Computed values

Crystal; Case; Method; Remark; Result
a-InGaZnO4 with 6.9 OH/nm²; "reaction O-SnMe(NMe2)2* + H2O → O-SnMe(NMe2)(OH)* + HNMe2 (co-reactant's ligand exchange; following O-H* + SnMe(NMe2)3 → O-SnMe(NMe2)2* + HNMe2; the grafted Sn is bonded to two O of the surface), A = 1.16 nm² per surface cell"; HSE06-D3(BJ)//r²SCAN+rVV10; "r2SCAN+rVV10 missed its lab check on barriers; a higher saddle may lie on the way; one patch of a glass that a learned potential made"; "Ea (relative to the adsorbed state) 0.71 eV; saddle-point energy relative to the separated reactants -0.20 eV; reverse activation energy from the adsorbed products 0.55 eV; maximum uphill energy along the full pathway through desorption, from any state to any later one 0.71 eV"
single Zn atom on free-standing ML 1T-PtSe2 with a top-bottom Se vacancy pair at the shortest possible separation; -; rev-vdW-DF2 on r²SCAN+rVV10 geometries; "not checked against measurements; leaving the opening costs more"; energy barrier for passing through the monolayer from the landing site 0.67 eV
a-SiO2 (4.1 OH/nm²); "reaction O-[C8H11O2Si]* + MoO2Cl2 → O-MoOCl2(O[C8H11O2Si])* at a full inhibitor layer of trimethoxy(phenyl)silane (bound by SiPh(OMe)3 + H* → SiC8H11O2* + CH4O; 2.1 per nm²), less one molecule per cell,, 1.45 nm² supercell, gas pressure 10 Pa"; transition-state theory on rev-vdW-DF2//r²SCAN+rVV10; "not checked against measurements; one patch of a glass that a learned potential made; the reference layer relaxed to a lower form; the slab has a lower form; with estimated vibrations"; lg(k/s⁻¹) for the reaction starting from the adsorbed state, 400 °C -0.7
vacuum-separated Hf0.5Zr0.5O2 (001) slab containing 6 cation layers and constructed from the monoclinic structure (space group P21/c); alternating planes of hafnium and zirconium, uptake of 2 NH3 per 27 Å² cell on each face; r²SCAN on r²SCAN+rVV10 geometries; not checked against measurements; "surface energy γ (mean of both faces, relative to the crystal and free NH3 at 0 K) 0.42 J m⁻²; energy measured from the monoclinic (P21/c) bulk and a reservoir of free NH3 at 0 K 118.0 meV per cation; E(parent bulk) − E(monoclinic P21/c bulk) 0.3 meV per cation; mean NH3 uptake energy per molecule, relative to the adsorbate-free film (negative if downhill) -1.033 eV"